Crystal; Symmetry; Case; Method; Remark; Result
Pt₂Si; I4/mmm; Pt-rich by 0.2 at.%; RPBE + transition-state theory with r²SCAN vibrations; "the same calculation in r2SCAN missed its lab check on diffusion in compounds; a lower path may exist"; "diffusion activation energy Q of Pt in the c direction at 300 °C (net atomic transport, not tracer) 2.85 eV; log10 D_Pt (cm²/s) at 100 °C, ∥ c, net transport, not tracer -37.1; log10 D_Pt (cm²/s) at 300 °C, ∥ c, net transport, not tracer -23.6; log10 D_Pt (cm²/s) at 400 °C, ∥ c, net transport, not tracer -19.9"
PtAl₂; Fm3̄m; stoichiometric composition; r²SCAN + transition-state theory with r²SCAN vibrations; "this method missed its lab check on diffusion in compounds; a lower path may exist"; "activation energy for net-transport (not tracer) diffusion of Pt at 300 °C 3.08 eV; base-10 logarithm of the net-transport diffusion coefficient of platinum, as distinct from its tracer value, in cm²/s at 100 °C -43.2; base-10 logarithm of the net-transport diffusion coefficient of platinum, as distinct from its tracer value, in cm²/s at 300 °C -28.7; base-10 logarithm of the net-transport diffusion coefficient of platinum, as distinct from its tracer value, in cm²/s at 400 °C -24.7; diffusion prefactor D_0 for net transport of platinum, not tracer 0.02 cm²/s; activation volume ΔV* of the net-transport diffusion coefficient of Pt (not the tracer coefficient) -0.23 atomic volumes"